At the MACE-MPA-0 (machine-learned potential) level, Pb2BiTaO6 (space group Amm2, orthorhombic) shows a volume per atom of 17.6 A^3/atom.
At the PET-OMat-S (machine-learned potential) level, Cd4TeSSe2 (space group P3m1, trigonal) (superlattice with a 1 + 1 repeat) shows a volume per atom of 30.4 A^3/atom.